Calculated properties

With r²SCAN-D4//ωB97X-D3(BJ), we obtain for the gas-phase dissociative electron attachment e⁻ + SiMe2(SiH3) → SiMe(SiH3)⁻ + CH3 (remark: not checked against measurements) a thermochemical reaction threshold ΔE(0 K) of 1.42 eV.